First-principles data

Formula & Symmetry & Theory & Result \\
\hline
Na2TlPuCl8 & P2/m, No. 10 & r²SCAN+rVV10 & magnitude of m_s(Pu) with SOC 4.47 μ_B \\
RbUOBr4 & C2/m, No. 12 & r²SCAN+rVV10 & magnitude of m_s(U) with SOC 0.86 μ_B \\
YbCu3Fe4O12 & Im-3, No. 204 & r²SCAN+U & magnitude of m_s(Yb) with SOC 0.76 μ_B; magnitude of m_s(Fe) with SOC 3.89 μ_B \\
Fe13Pt3 & Amm2, No. 38 & r2SCAN meta-GGA & magnitude of m_s(Pt) with SOC 0.54 μ_B; net spin moment with SOC 38.65 μB per formula unit \\
Na2InPuTe4 & P2/m & r²SCAN+rVV10 & magnitude of m_s(Pu) with SOC 4.72 μ_B \\
GdAuGe & P63mc & r2SCAN meta-GGA & magnitude of m_s(Gd) with SOC 7.04 μ_B \\
Cs2TlFeO4 & I-4, No. 82 & r²SCAN+U & magnitude of m_s(Fe) with SOC 3.73 μ_B \\
Nb3WS6 & P6322, No. 182 & r2SCAN meta-GGA & magnitude of m_s(W) with SOC 0.51 μ_B \\
Sc2HfZr4Ti & P4/mmm & r2SCAN meta-GGA & magnitude of m_s(Ti) with SOC 1.12 μ_B \\
EuTiSbO6 & P312, No. 149 & r2SCAN meta-GGA & magnitude of m_s(Eu) with SOC 5.94 μ_B; net spin moment with SOC 5.98 μB per formula unit \\
CoPa2S6 & P21/c, No. 14 & r2SCAN meta-GGA & magnitude of m_s(Co) with SOC 0.91 μ_B; net spin moment with SOC 0.99 μB per formula unit \\
Tl3CoCl6 & Cmc21, No. 36 & r²SCAN+U+rVV10 & magnitude of m_s(Co) with SOC 2.60 μ_B; net spin moment with SOC 3.96 μB per formula unit \\